[CCSD(T)//ωB97X-D3(BJ)] gaseous MoF4(OH), name: tetrafluoro(hydroxo)molybdenum (remark: not checked against measurements): electron affinity at the fixed neutral geometry = 2.32 eV, AEA = 3.00 eV, vertical electron detachment energy of the anion = 3.56 eV
[r2SCAN+rVV10] amorphous SiO2 with 4.1 OH groups per square nanometer, reaction O-H* + (O)2Si(SiCl3)Cl* → (O)3Si(SiCl3)* + HCl (later ligand exchange; following O-H* + Si2Cl6 → O-Si(SiCl3)Cl2* + HCl and then O-H* + O-Si(SiCl3)Cl2* → (O)2Si(SiCl3)Cl* + HCl; the grafted Si is bonded to two O of the surface; SiCl3 = trichlorosilyl), 1.45 nm² simulation cell (remark: may be largely strain; one patch of a glass that a learned potential made): zero-point correction to ΔE_rxn, to the separated products = -0.14 eV